Simulation summary

orthorhombic CuLa2Mg4Pt (010) surface (Amm2), slab thickness = 10.8 Å | DFT-r2SCAN | average nearest-neighbor distance: 2.772 Å | slab thickness between the outermost nuclei: 8.811 Å | smallest interatomic separation: 2.655 Å
monoclinic AuCaZn3 (C2/c) | vdW-DF2 | D(E) averaged from about 0.4 eV below to about 0.4 eV above E_F: 0.448 states/eV per atom
tetragonal Fe5MnNi6 (P4/mmm), Pt-for-Ni substitution (site 2 of 3), with 16.7% platinum | SOGGA | D(E) averaged from about 0.4 eV below to about 0.4 eV above E_F: 0.924 states/eV per atom | electron spin polarization in an energy window around E_F: -17.20 % | net magnetic moment of the simulation cell (spin only): 18.12 μ_B | maximum site-projected spin moment: 2.638 μ_B
tetragonal Ba3LaO12Ti4 (P4/mmm), Cs-for-Ba substitution (site 2 of 3), substitution level 1/6 | PET-OMAD-S (machine-learned potential) | substitutional energy: 3.00 eV
α-rubidium azide | DFT-HSE06 | calculated maximum gap around the Fermi energy: 5.551 eV | calculated electronic gap between occupied and empty levels: 5.551 eV
perovskite CaCrO3 (001) surface, slab thickness = 5.2 Å | DFT-PBEsol (remark: not the ground state) | specific surface energy: 1.06 J/m2
orthorhombic Al6Fe (Cmcm), Sc-for-Al substitution (site 2 of 3), substitution level 1/24 | DFT-r2SCAN | D(E) averaged from about 0.4 eV below to about 0.4 eV above E_F: 0.316 states/eV per atom
CaV2O5 (P21/m), Pb substituting for V, 1 in 8 | DFT-PBEsol (remark: doubtful: the cell isn't fully relaxed) | net magnetic moment of the simulation cell (spin only): 2.954 μ_B | maximum site-projected spin moment: 0.697 μ_B